compound; symmetry; system; theory; remark; result
monoclinic Mg₃S₂Se; Cc; neutral sulfur-site vacancy (site 2 of 2), 48-atom cell; BLYP; -; "calculated largest E_g near the Fermi energy 2.289 eV; calculated HOMO-LUMO energy gap ΔE_HL 2.289 eV"
monoclinic Ge₂Si₅; C2/m; -; DFT (LDA); doubtful: it includes the strain energy of another functional's geometry; formation energy from the elements 0.01 eV atom⁻¹